Calculated properties

Compound; Symmetry; Method; Result
SrCaPb; Pnma; r2SCAN shifted to the HSE06 gap; "long-wavelength index of refraction 3.84; optical dielectric constant 14.8; index of refraction n for 589 nm light 3.74; birefringence Δn at long wavelengths 0.075; birefringence Δn at 589 nm 0.680; photon energy hν at the 1 per micron onset of direct absorption 0.91 eV"
LiTlSrF6; P312; r2SCAN shifted to the HSE06 gap; "long-wavelength index of refraction 1.50; optical dielectric constant 2.24; index of refraction n for 589 nm light 1.51; birefringence Δn at long wavelengths 0.019; birefringence Δn at 589 nm 0.020; Vd 56"
RbHgSbCl6; P312; r2SCAN+rVV10 shifted to the HSE06 gap; "long-wavelength index of refraction 1.89; optical dielectric constant 3.57; index of refraction n for 589 nm light 1.95; birefringence Δn at long wavelengths 0.026; birefringence Δn at 589 nm 0.032; Vd 18"
C28H28N2O4; P-1; r2SCAN+rVV10 shifted to the HSE06 gap; "long-wavelength index of refraction 1.87; optical dielectric constant 3.48; index of refraction n for 589 nm light 1.96; birefringence Δn at long wavelengths 0.596; birefringence Δn at 589 nm 0.744; Vd 11"
AgOsCl6; P42/m; r2SCAN shifted to the HSE06 gap; "long-wavelength index of refraction 2.37; optical dielectric constant 5.60; index of refraction n for 589 nm light 3.18; birefringence Δn at long wavelengths 0.035; birefringence Δn at 589 nm 1.107; photon energy hν at the 1 per micron onset of direct absorption 1.74 eV"
CsBaNpO4; I4mm; r2SCAN shifted to the HSE06 gap; "long-wavelength index of refraction 1.91; optical dielectric constant 3.66; index of refraction n for 589 nm light 1.95; birefringence Δn at long wavelengths 0.096; birefringence Δn at 589 nm 0.090; Vd 29"
Na2PtO2; Immm; r2SCAN shifted to the HSE06 gap; "long-wavelength index of refraction 2.06; optical dielectric constant 4.26; index of refraction n for 589 nm light 2.15; birefringence Δn at long wavelengths 0.169; birefringence Δn at 589 nm 0.184; Vd 17"
CuAu-I-type GaSb0.5As0.5; -; r2SCAN+rVV10 shifted to the HSE06 gap; "long-wavelength index of refraction 3.59; optical dielectric constant 12.9; index of refraction n for 589 nm light 4.40; birefringence Δn at long wavelengths 0.033; birefringence Δn at 589 nm 0.037; photon energy hν at the 1 per micron onset of direct absorption 0.77 eV"